{"compound": "Y₂Sc₂AlN₅", "space_group": "#160", "method": "r²SCAN", "me* [m_e]": 0.27}
{"compound": "Y2ScInN4", "space_group": "Cmmm", "method": "r²SCAN", "me* [m_e]": 0.31}
{"compound": "ScZnAlO₄", "space_group": "#160", "method": "mTASK", "me* [m_e]": 0.48}
{"compound": "Au₃N", "space_group": "#221", "method": "HSE", "me* [m_e]": 0.34}